Calculations on Mo₂Ta₃W(1 0 0) [Cmmm] (11.5 Å thin film) with HSE06 yield a workfunction of 4.91 eV.
With rVV10, we obtain for NbSn2PtS8 [P2/m] a compression modulus of 39 GPa.
Calculations on a neutral hydrogen interstitial defect (Hᵢ) in N₂Nb₃ [R-3c] (supercell of 40 atoms, under niobium-rich conditions) with PBEsol yield an energy of formation of -0.11 eV.
With r2SCAN, we obtain for a cadmium substitutional on copper (CdCu) (next to 8 Al and 4 Pt) in Al₃Cu₂Pt₃ [P4mm] (1 of 8 replaced) a mean density of states in a window of roughly ±0.4 eV centred on E_F of 0.352 states/eV per atom.